Crystal	Symmetry	Case	Functional	Remark	Mean atomic volume [Å³ per atom]
NdNi₄Sn₂	I4/mcm, no. 140	-	DFT (PBE)	-	17
Mg3N2	P-3m1	-	DFT-LDA	-	11
tetragonal CrAu$_{6}$In	P4/mmm, #123	AFM, alternating (100) planes	DFT (PBEsol)	-	17
orthorhombic In$_{3}$GaAs$_{2}$Sb$_{2}$	Pmm2, #25	biaxially strained by +1.5% in the (001) plane	DFT (PBEsol)	-	30
Zr2Co2Ag	Immm	-	DFT (PBEsol)	-	16
orthorhombic ordered HgSe$_{0.125}$Te$_{0.875}$	Pmm2, #25	biaxially strained by -2.4% in the (001) plane	DFT (PBEsol)	-	33
rhombohedral BaPd$_{4}$O$_{8}$	R$\bar{3}$m, #166	-	r2SCAN meta-GGA	-	16
SnZn2SeTe2	P3m1	-	r2SCAN meta-GGA	-	31
trigonal PdCo$_{2}$PtIn$_{2}$	P3m1, #156	-	DFT-LDA	-	15
rhombohedral Pd$_{8}$Ga$_{6}$SnGe	R3, #146	-	BEEF-vdW	-	16
Ag2AuSn4	C2/m	-	PET-OMat-S (machine-learned potential)	-	25
PbCdSnTe3	P3m1	-	PET-OMAD-S (machine-learned potential)	-	30
CuNi2AuIn2	Cmmm	-3% uniaxial strain along [001]	PET-OMAD-S (machine-learned potential)	doubtful: it relaxed to a cell whose proportions differ from the given one's by over 8%	17
monoclinic FeNi$_{2}$Te$_{4}$	C2/m, #12	biaxially strained by +1% in the (100) plane	PET-OMat-S (machine-learned potential)	-	20
monoclinic Ge$_{2}$SnC$_{2}$	C2/m, #12	-	PET-OMAD-S (machine-learned potential)	doubtful: it relaxed to a cell whose proportions differ from the given one's by over 8%	15
Fe3Ni	P2/m	+2% uniaxial strain along [100]	MEAM (force field)	-	12